Within GGA-PBE, tetragonal Ba2SbVO6 [P4/mmm] (ferromagnetic) is found to have a spin polarization near the Fermi level of 78.99 % and a largest atomic spin magnetic moment of 1.329 Bohr magnetons.